First-principles data

Within RPBE on r2SCAN geometries, substitutional indium on an tungsten site in a-Ta$_{40}$W$_{35}$Si$_{25}$ (averaged over sites) (remark: not checked against measurements; a learned potential made the glass; only 1 site gave a value; sites were chosen for an easy hop of the host's atom) is found to have an impurity–vacancy binding energy with a neighboring V_W (positive values mean attraction) of 0.07 eV, a migration energy for exchange with a neighbouring W vacancy of 0.94 eV and a difference in vacancy-mediated diffusion activation energy from W self-diffusion, taken as barrier difference less vacancy binding energy of -1.71 eV. Be on W's site in amorphous W36Si14N50 (mean over sites) was studied in PBEsol on r2SCAN geometries (remark: not checked against measurements; a learned potential made the glass; some hops differ from the host atom's; sites were chosen for an easy hop of the host's atom), where its impurity–vacancy binding energy with a neighboring V_W (positive values mean attraction) equals 0.27 eV. substitutional potassium on an tungsten site in a-W$_{39}$Si$_{23}$N$_{38}$ (averaged over sites) was studied in r²SCAN (remark: not checked against measurements; a learned potential made the glass; some hops differ from the host atom's; only 2 sites gave a value; sites were chosen for an easy hop of the host's atom), where its impurity–vacancy binding energy with a neighboring V_W (positive values mean attraction) equals 0.18 eV. Within PBEsol on r2SCAN geometries, Ti on W's site in amorphous Ru46W28N26 (mean over sites) (remark: not checked against measurements; a learned potential made the glass; only 2 sites gave a value; sites were chosen for an easy hop of the host's atom) is found to have an impurity–vacancy binding energy with a neighboring V_W (positive values mean attraction) of -0.18 eV, a migration energy for exchange with a neighbouring W vacancy of 0.69 eV and a difference in vacancy-mediated diffusion activation energy from W self-diffusion, taken as barrier difference less vacancy binding energy of -0.42 eV. Within PBEsol on r2SCAN geometries, Nb on W's site in amorphous Ru46W28N26 (mean over sites) (remark: not checked against measurements; a learned potential made the glass; only 2 sites gave a value; sites were chosen for an easy hop of the host's atom) is found to have an impurity–vacancy binding energy with a neighboring V_W (positive values mean attraction) of -0.18 eV, a migration energy for exchange with a neighbouring W vacancy of 0.91 eV and a difference in vacancy-mediated diffusion activation energy from W self-diffusion, taken as barrier difference less vacancy binding energy of -0.20 eV. Ta on W's site in amorphous W36Si14N50 (mean over sites) was studied in RPBE on r2SCAN geometries (remark: not checked against measurements; a learned potential made the glass; some hops don't start from their lowest state; sites were chosen for an easy hop of the host's atom), where its impurity–vacancy binding energy with a neighboring V_W (positive values mean attraction) equals 0.22 eV, its migration energy for exchange with a neighbouring W vacancy equals 1.27 eV and its difference in vacancy-mediated diffusion activation energy from W self-diffusion, taken as barrier difference less vacancy binding energy equals -0.32 eV.